Calculated properties

Compound  Space group  Case  Functional  Remark  Result
MnCoNi6  C2/m  neutral Co vacancy, 32-atom cell  DFT-r2SCAN  -  mean outward relaxation of the nearest neighbours around the defect -0.025 Å; largest host-atom relaxation distance 0.042 Å
AlGe3La2Rh4  P-4m2, tetragonal  neutral V_Rh (site 1 of 3), 30 atoms per supercell  DFT-r2SCAN  -  mean outward relaxation of the nearest neighbours around the defect -0.100 Å; largest host-atom relaxation distance 0.202 Å
CuHfMoTi  P4mm, tetragonal  neutral V_Mo, 32 atoms per supercell  DFT-r2SCAN  doubtful: a label or description may not fit the structure that was computed  mean outward relaxation of the nearest neighbours around the defect -0.020 Å
AlPdPt2Ti3Zn2  Amm2, orthorhombic  neutral Pt_Zn, 27 atoms per supercell  DFT-r2SCAN  -  mean outward relaxation of the nearest neighbours around the defect -0.003 Å; largest host-atom relaxation distance 0.123 Å
B-O5Ta2  C2/c, monoclinic  neutral V_O (site 3 of 3), 28 atoms per supercell  DFT-r2SCAN  -  mean outward relaxation of the nearest neighbours around the defect -0.005 Å; largest host-atom relaxation distance 0.127 Å
In6N2P3Sb  Pm  neutral N vacancy (site 1 of 2), 24-atom cell  DFT-r2SCAN  -  mean outward relaxation of the nearest neighbours around the defect -0.007 Å; largest host-atom relaxation distance 0.770 Å
Fe8GaHf3  Cm, monoclinic  neutral V_Hf (next to 12 Fe, 3 Ga and 1 Hf), 36 atoms per supercell  DFT-PBEsol  -  mean outward relaxation of the nearest neighbours around the defect -0.062 Å; largest host-atom relaxation distance 0.296 Å
NTi3Zr  Pm-3m, cubic  neutral Ti_Zr, 35 atoms per supercell  DFT-r2SCAN  -  mean outward relaxation of the nearest neighbours around the defect -0.043 Å; largest host-atom relaxation distance 0.051 Å
In2Ga2S3Se  R3m  neutral S vacancy (site 2 of 3), 32-atom cell  r²SCAN+D3(BJ)  -  mean outward relaxation of the nearest neighbours around the defect -0.250 Å; largest host-atom relaxation distance 0.251 Å
Al8As4P3Sb  Pm, monoclinic  neutral V_As (site 3 of 4), 64 atoms per supercell  DFT-HSE06  -  mean outward relaxation of the nearest neighbours around the defect -0.277 Å; largest host-atom relaxation distance 0.401 Å
Ag2Mg3Y3Zn  P31m, trigonal  neutral Mg_Ag, 27 atoms per supercell  DFT-r2SCAN  -  mean outward relaxation of the nearest neighbours around the defect 0.070 Å; largest host-atom relaxation distance 0.102 Å
CdMgO3Zn  P63mc, hexagonal  neutral V_Zn, 48 atoms per supercell  DFT-r2SCAN  -  mean outward relaxation of the nearest neighbours around the defect 0.204 Å; largest host-atom relaxation distance 0.271 Å